compound & system & functional & remark & peak electron-impact TICS [Å²] & electron energy at which the ionization cross section peaks [eV] \\
\hline
gaseous Al(iBu) & name: isobutylaluminium & binary-encounter-Bethe (BEB) theory on Hartree-Fock orbitals with an ωB97M-V threshold & not checked against measurements & 14.7 & 64 \\
gaseous TiF4(SMe2) & name: (dimethyl sulfide)tetrafluorotitanium & binary-encounter-Bethe (BEB) theory on Hartree-Fock orbitals with an ωB97M-V threshold & not checked against measurements; Hartree-Fock's electronic state may differ from DFT's & 14.5 & 96 \\
gaseous Ru(CO)4(SMe2) & name: tetracarbonyl(dimethyl sulfide)ruthenium & binary-encounter-Bethe (BEB) theory on Hartree-Fock orbitals with an ωB97M-V threshold & not checked against measurements; Hartree-Fock's electronic state may differ from DFT's & 23.8 & 86 \\
gaseous Pt(OAc)2 & name: bis(acetato)platinum & binary-encounter-Bethe (BEB) theory on Hartree-Fock orbitals with an ωB97M-V threshold & not checked against measurements; Hartree-Fock's electronic state may differ from DFT's & 18.8 & 90 \\